crystal	system	method	remark	H···O distance to the nearest acceptor that the O–H bond points toward [Å]	donor–acceptor distance d(O···O) for the closest acceptor faced by O–H [Å]	∠O–H···O (nearest acceptor faced by O–H) [degrees]
rhombohedral AlLaO3	magnesium–hydrogen complex (Mg_Al–H_i), charge 0, C1 symmetry, atom: the defect's H, with 1 O, 1 Mg and 2 La as neighbours	r2SCAN meta-GGA	may depend on the cell's size and k-points	1.7	2.63	156